Task: estimate the AM05 result for B2 CoAl (#221).
Answer: average volume per atom 11.2 Å³ per atom

Q: What does LAK give for Co3Ir (Pmm2)?
A: The net magnetic moment μ is 1.63 μB/atom.

Task: estimate the rev-vdW-DF2 result for tetragonal CdSnZnO$_{3}$ (#99).
Answer: electronic density of states near the Fermi level (within about 0.4 eV) 0.141 states/eV per atom

Q: What does LAK give for kappa-Fe$_{3}$AlC (#221)?
A: The electronic density of states near the Fermi level (within about 0.2 eV) is 0.631 states/eV per atom, the spin polarization around the Fermi energy is -52.73 % and the largest single-site spin moment (m$_{max}$) is 2.226 μ_B.

Task: estimate the PET-OMat-S (machine-learned potential) result for LaYO3 (P-3m1) (+1.5% biaxial strain in the (0001) plane).
Answer: average volume per atom 15.4 Å³ per atom

Q: What does PBEsol give for monoclinic InGa$_{2}$Al$_{3}$P$_{6}$ (#8)?
A: The shortest P–X distance (X in the first shell) is 2.342 Å and the maximum distance from P to its first-shell neighbors is 2.529 Å.

Task: estimate the PET-MAD-S 1.6 (machine-learned potential) result for monoclinic Ta$_{3}$VO$_{10}$ (#6) ((001)-plane biaxial strain: -3%).
Answer: average volume per atom 12.9 Å³ per atom

Task: estimate the PET-OMat-S (machine-learned potential) result for tetragonal La$_{2}$TiFeO$_{6}$ (#123) (remark: without LO-TO splitting).
Answer: top zone-centre optical mode 665 cm-1